Si2GeSn (Pmm2), +3% biaxial strain in the (001) plane, other dimensions held | LDA | min. optical phonon freq. at Γ (imag. as negative) 83.08 1/cm
YAlGa6N8 (C2/m, #12) | GFN1-xTB (tight binding) | average volume per atom 10.7 Å3/atom